Simulation summary

PBEsol on HSE06 geometries predicts that the Zn–Zn complex (Zn_Al–Zn_Al) in wurtzite aluminium nitride [P63mc, No. 186] (charge -1, spin 1/2, about Cs symmetry, nucleus: Al with 4 N at 1.86 to 1.90 Å, 1.86 Å from the atom with the most spin, mean of 2 alike) (remark: the isotropic part lacks core polarization) has a ²⁷Al isotropic hyperfine coupling constant of -15.2 MHz and a ²⁷Al anisotropic hyperfine constant b (A∥ = a + 2b) of 0.41 MHz. rev-vdW-DF2 predicts that the band of the umbrella of CH3 bonded to Si (2 modes per cell) at the reacting site after the step SiMe3(NMe2) → SiMe3* + NMe2* on bare (0001) surface of β-Si3N4 (1.5 nm² supercell) (remark: not checked against measurements; the product may have lower forms) has an IR intensity per cell from the dynamic dipole normal to the surface of 11 km/mol. PBE0-D3(BJ)//ωB97X-D3(BJ) predicts that the gas-phase dissociation W(O)Et4 → W(O)Et3 + C2H5 (remark: not checked against measurements) has a BDE(0 K) of 1.72 eV. r²SCAN+rVV10 predicts that Hf0.5Zr0.5O2:Si,Ce (3.12 and 3.12 cat%, respectively) in the monoclinic P21/c phase (unstressed, disorder represented by a single Hf15Zr15SiCeO64 quasirandom cell) has a monoclinic cell angle of 99.7 deg and an average volume per cation of 35.01 Å3. DFT-r2SCAN gives an O atom (bonded to 2 In and 2 Zn; 3.15 Å from the defect) at an O vacancy with one H 2.1 Å away (charge -1; as H on metal; the missing O was bonded to 3 In and 1 Zn; the metals nearest to the vacant site are Zn at 1.7 Å, In at 1.7 Å, In at 2.1 Å, In at 2.6 Å and Zn at 3.6 Å) in amorphous mixed oxide of indium, gallium and zinc in the atomic proportions 2:1:2 (remark: such values missed their lab check; a learned potential made the glass; it may ionize in a larger cell; metals trap two of the electrons, and in HSE06 such forms are almost never as stable as charge +1) a NQCC C_Q for ¹⁷O of -2.16 MHz and a quadrupole asymmetry parameter η of 0.83. HISS predicts that O-site Cl in amorphous In-Ga mixed oxide ([In]:[Ga] = 1:5) (averaged across sites) (remark: a learned potential made the glass; not checked against measurements; some of its traps are shallow in r2SCAN, and may ionise in a larger cell) has a trap depth Ec − Et (-1/+1) of -0.24 eV. r²SCAN+rVV10 on rev-vdW-DF2 geometries gives an ordered monolayer of the carboxylic acid C12H22O2 (R-COOH → RCOO* + ½ H2, R = undec-10-enyl) on clean Rh(111) (1-molecule cell, 5.36 molecules/nm²) (remark: this kind of calculation missed its lab check; such changes were mostly too negative) a coating-induced work function change of -1.31 eV. HSE06+D3(BJ)//r²SCAN+rVV10 predicts that Pb/1T-SnS2 monolayer (single adatom) (remark: the same calculation in r2SCAN+rVV10 missed its lab check on metal adatoms) has an adatom adsorption energy E_ads (gas-phase atom as zero, negative if bound) of -2.528 eV. HSE06 ΔSCF on r²SCAN+rVV10 geometries gives an N atom (bonded to 2 C and Zr; one of 3 alike) of intact adsorbed Zr(NEtMe)4 on surface of dried amorphous SiO2, with exposed Si atoms under strain and 1.4 free OH per square nanometre (surface coverage 0.69 nm⁻²) (remark: its lab check passed, but had no case like this; one small patch, and a learned potential made the glass; the surface is metastable, as it has a lower form; at best metastable, as a reacted form is lower) a N 1s binding energy (referenced to the vacuum level of the adsorbate-free surface, calibrated to one measured line) of 403.27 eV. r²SCAN on HSE06 geometries gives the Ge–Ca complex (Ge_Al–Ca_Al) in alpha-aluminum(III) oxide [R-3c, No. 167] (charge +1, spin 1/2, about C1 symmetry, nucleus: O with 4 Al at 1.84 to 1.98 Å, 2.8 Å from the atom with the most spin) (remark: in a test radical the isotropic part was over 25% off the all-electron value) a ¹⁷O hyperfine coupling (Axx + Ayy + Azz)/3 of -4.75 MHz and a ¹⁷O dipolar hyperfine coupling T (A∥ = a_iso + 2T) of -5.29 MHz. rev-vdW-DF2 with spin-orbit coupling predicts that an anti-aligned CdI2 bilayer in the AbC AcB registry (stacking listed bottom to top, anions in uppercase) (remark: not checked against measurements) has a VBM at Γ relative to the vacuum level above of -6.052 eV, a layer-resolved VBM weight (layer 1, numbered bottom to top) of 57 %, a layer-resolved VBM weight (layer 2, numbered bottom to top) of 43 %, an E_CBM at M w.r.t. the vacuum above the top surface of -4.152 eV, a fraction of the CBM probability density in layer 1 from the bottom of 38 % and a fraction of the CBM probability density in layer 2 from the bottom of 62 %. r²SCAN ΔSCF on r²SCAN+rVV10 geometries gives a surface Ti atom (bonded to 7 Si, and to O and C of the adsorbate; level with the adsorbate-free surface's top heavy atom) beside reacted Mo(CO)6 (split into C6MoO5 (on Si and Ti) and O (on Si and Ti)) on clean C54-TiSi2(001) slab (surface coverage 0.64 nm⁻²) (remark: its lab check passed, but had no case like this; the thin slab distorts; the surface is metastable, as it has a lower form; other products may be lower) a Ti 2p3/2 chemical shift referenced to the substrate's own Ti 2p3/2 line of 0.67 eV, an initial-state Ti 2p3/2 chemical shift referenced to the substrate signal of 1.07 eV and a ΔBE_final(Ti 2p3/2) vs. substrate peak of -0.40 eV. LC-ωPBE-D3(BJ)/SMD//B3LYP-D4 predicts that the aqueous cleavage of the Si-Si bond of SiH(SiH3)2-SiH3 (a cluster model of silicon) by OH⁻ (4 further explicit waters, etchant at 1 mol/L, associative path) (remark: this method missed its lab check; the change with temperature is unreliable) has a decadic logarithm of the Eyring–Polanyi rate per bond in s⁻¹ at 80 °C with etchant at 1 mol dm⁻³ of 0.3. PBEsol on r²SCAN geometries predicts that Ti migration by the vacancy mechanism in ZrC [Fm-3m] (on Zr's site, paired with a vacancy of Zr) (remark: the same calculation in r2SCAN missed its lab check; a lower path may be missing) has a diffusion activation energy at constant vacancy concentration of 4.64 eV. harmonic transition-state theory on RPBE//rev-vdW-DF2 gives the dissociation of adsorbed SiH2I2 into adsorbed SiHI2 and H on the Br-covered, Si-terminated NbSi2(10-12) surface (6.5 Br nm⁻²) (1.53 nm² surface supercell) (remark: the surface itself rearranges; the layer rearranges into a higher form than its reference, and a lower one may exist; the barrier may be far too high, as the top wasn't joined to the reactant; no saddle, as the path falls straight to the products) a common logarithm of the rate constant of the back reaction in s⁻¹ per site, at 300 °C and unit coverages of 4.2 and a log10 of the reactive uptake coefficient at 300 °C, excluding site blocking by the layer of -26.1. r²SCAN+rVV10//rev-vdW-DF2 predicts that N2O on C6H6-precovered Mo(110) (1.7 C6H6/nm²) (1.75 nm² surface supercell) (remark: the same calculation in rev-vdW-DF2 missed its lab check on clean surfaces; an adsorbed state may be short-lived; it may split as it lands) has an adsorption energy (negative values indicate binding) of -3.26 eV. r²SCAN on HSE06 geometries gives a vacancy of B next to interstitial H in BN [F-43m] (charge +1, spin 3/2, about C3v symmetry, nucleus: B with 4 N at 1.53 to 1.57 Å, 1.53 Å from the atom with the most spin, mean of 3 alike) (remark: a state with opposed spins is lower; not HSE06's ground state; in a test radical the isotropic part was over 25% off the all-electron value) a ¹¹B isotropic HFCC of -8.10 MHz and an A_dip(¹¹B) (A∥ = A_iso + 2A_dip) of 0.95 MHz. DFT-HSE06 predicts that a Si atom (bonded to 3 O at 1.61 to 1.65 Å and 1 Si at 2.43 Å; 1.3 Å from the defect's centre; 5.3 Å into the amorphous SiO2 from the other interface) at an O vacancy (charge 0; 5.2 Å into the amorphous SiO2 from the interface) in a stack of SiO2/Si3N4 stack (remark: one small model of the interface) has a ground-state IAO charge of Si of 1.39 e. LC-ωPBE-D3(BJ)/SMD//B3LYP-D4 with no outer waters gives the aqueous conversion of [Ge(HPO4)(H2PO4)(OH)3(H2O)]²⁻ (octahedral, singlet, ligand bound by 2 phosphoryl O, protonated at phosphoryl O ×3) to [Ge(HPO4)(H2PO4)(OH)3]²⁻ (trigonal bipyramidal, singlet, ligand bound by 2 phosphoryl O, protonated at phosphoryl O ×3) (balanced by liquid water; ligand, in any protonation state: phosphate) (remark: not checked against measurements) a ΔG⦵ at 25 °C of -13.5 kJ mol⁻¹. harmonic transition-state theory on r²SCAN+rVV10//rev-vdW-DF2 gives the surface reaction hfac(ads) + NH3(ads) → Hhfac(ads) + NH2(ads) on Ir(100) (Hhfac: hexafluoroacetylacetone (enol), hfac: hexafluoroacetylacetonate) (remark: the same calculation in rev-vdW-DF2 missed its lab check on barriers) a common logarithm of the rate constant of the back reaction in s⁻¹ per site, at 300 °C and unit coverages of 3.5. DFT-r2SCAN gives C_i migration in TiN (titanium(III) nitride) [Fm-3m, No. 225] (equilibrium configuration C replacing N (host N ejected), highest transition state for diffusion in 3D, 2-fold N coordination) (remark: rough, from a coarse k-mesh) a trace of the relaxation volume tensor of 10.3 Å3. DFT-r2SCAN gives W_Ga-doped α-Ga2O3 (R-3c) at 6.25% Ga-site occupancy (2.6×10^21 cm^-3) (periodically repeated neutral dopants, lattice constants fixed at the undoped r2SCAN values, no SOC) (remark: not checked against measurements; the conduction band edge is ill-defined) a ΔE on doping (lowest sublevel of the split CB edge, majority spin) of 0.086 eV, a fraction of the majority-spin conduction-band-edge spectral weight in the lowest of its split levels of 49 %, a doping-induced shift of the second-lowest sublevel of the split conduction band edge (majority spin) of 0.174 eV and a spectral weight of the second-lowest component of the split conduction band edge, spin majority of 47 %. r²SCAN with semicore states predicts that a Zn atom (bonded to 4 O at 1.89 to 2.11 Å) (the 2nd highest in coupling of 3 such) in gallium zinc oxide (amorphous, 1 Ga per 5 Zn) (no defects, quench #3) (remark: such values missed their lab check; a learned potential made the glass) has a C_Q(⁶⁷Zn) of -21.3 MHz. PBE0-D3(BJ) on r²SCAN+rVV10 geometries predicts that the reaction Hf-N + HCl → Hf-Cl + H-N of one molecule with one Hf-N bond in vitreous Hf2Si2O5N2 (one 2.12 Å Hf-N bond singled out for a low TS, attacked Hf center bearing 3 O and 2 N, outgoing N attached to 1 Si and 2 Hf with its other bonds 99° and 135° from the one that breaks) (remark: not checked against measurements; a learned potential made the glass; the search is unsure in glasses with a metal) has a ΔE(free molecule + empty glass → pre-reaction complex) of 0.27 eV.